Simulation summary

r²SCAN molecular dynamics predicts that one impact of a neutral 12 eV He atom on bare Si(100), with buckled dimers (p(2×2)) (incident along the normal, aimed at a point 0.1 Å from the middle of the widest gap between the top atoms, on a line that passes 2.00 Å from Si 1.4 Å below the top and 0.10 Å from Si 2.7 Å below the top, slab at 0 K, depths below the host's highest atom, negative above it) (remark: one trajectory, not a mean) has a kinetic energy of the slab (at 79.4 fs) of 1.62 eV.
r²SCAN molecular dynamics gives one impact of a neutral 14.3 eV Xe atom on bare Pt(111) slab (incident angle 45° (0° = normal), undeflected path 1.61 Å from one Pt and 0.84 Å from a second, both in the top layer, sample at 0 K, depths referenced to the topmost host atom, negative outward) (remark: one trajectory, not a mean) a kinetic energy of the slab (at 1.3 fs) of 0.00 eV, a kinetic energy of the slab (at 16.5 fs) of 0.00 eV, a kinetic energy of the slab (at 30.6 fs) of 0.00 eV, a kinetic energy of the slab (at 44.8 fs) of 0.00 eV, a kinetic energy of the slab (at 59 fs) of 0.01 eV and a kinetic energy of the slab (at 74 fs) of 0.32 eV.
r²SCAN molecular dynamics gives one impact of a neutral 5 eV Ar atom on (0001) surface of graphite (incident angle 60° (0° = normal), undeflected path 1.42 Å from one C and 1.17 Å from a second, both in the top layer, sample at 0 K, depths referenced to the topmost host atom, negative outward) (remark: the total energy wasn't well conserved; one trajectory, not a mean) a kinetic energy of the slab (at 1.3 fs) of 0.00 eV, a kinetic energy of the slab (at 15.6 fs) of 0.01 eV, a kinetic energy of the slab (at 28.6 fs) of 0.03 eV, a kinetic energy of the slab (at 41.6 fs) of 0.10 eV, a kinetic energy of the slab (at 57.2 fs) of 0.23 eV and a kinetic energy of the slab (at 65 fs) of 0.34 eV.
r²SCAN molecular dynamics gives one impact of a neutral 15 eV He atom on bare W(100) slab (incidence ⊥ surface, top-layer W 0.93 Å off the incident axis, another W 1.44 Å off it at depth 1.5 Å, slab T = 0 K, depth from the top host atom (+ below, − above)) (remark: one trajectory, not a mean) a kinetic energy of the slab (at 0.5 fs) of 0.00 eV, a kinetic energy of the slab (at 2.9 fs) of 0.00 eV, a kinetic energy of the slab (at 5.3 fs) of 0.00 eV, a kinetic energy of the slab (at 7.8 fs) of 0.00 eV, a kinetic energy of the slab (at 10.5 fs) of 0.04 eV and a kinetic energy of the slab (at 13.6 fs) of 0.31 eV.
r²SCAN molecular dynamics gives one impact of a neutral 25 eV Ar atom on amorphous SiO2 with 1.4 free OH per nm² (incident along the normal, on a line that passes 1.52 Å from O 3.6 Å below the top and 1.12 Å from O 6.3 Å below the top, slab at 0 K, depths below the host's highest atom, negative above it) (remark: the total energy wasn't well conserved; one trajectory, not a mean; a learned potential made the glass) a kinetic energy of the slab (at 517.5 fs) of 3.13 eV and a kinetic energy of the slab (at 558 fs) of 2.92 eV.
r²SCAN molecular dynamics gives one impact of a neutral 15 eV Ar atom on bare monoclinic HfO2(-111) slab (incident along the normal, aimed at a point 0.1 Å from the highest Hf atom, on a line that passes 1.69 Å from O at the top and 0.10 Å from Hf 0.9 Å below the top, slab at 0 K, depths below the host's highest atom, negative above it) (remark: one trajectory, not a mean) a kinetic energy of the slab (at 51.3 fs) of 6.34 eV, a kinetic energy of the slab (at 62.6 fs) of 4.82 eV, a kinetic energy of the slab (at 73.5 fs) of 4.28 eV and a kinetic energy of the slab (at 115.1 fs) of 2.29 eV.